First-principles data

| compound | space group | method | remark | ω_max(Γ) [1/cm] |
|---|---|---|---|---|
| NiIrLa | P-6m2, no. 187 | DFT-PBEsol | without LO-TO splitting | 276 |